Within RPBE//rev-vdW-DF2, the elementary step Al(N(CH₃)₂)2* + RuF₅* → Al(N(CH₃)₂)2F* + RuF₄* over RuAl(100) with Al termination (remark: this method puts whole depositions too far uphill) is found to have a surface reaction energy ΔE, each adsorbate in its own cell of -2.53 eV.
Within r2SCAN-D4//ωB97X-D3(BJ), dissociative electron ionisation of an isolated SiCl(OH)$_{3}$ molecule into Si(OH)$_{3}$⁺, atomic chlorine and 2 outgoing electrons (remark: not checked against measurements) is found to have a minimum energy thermochemically required for the reaction at 0 K of 11.81 eV.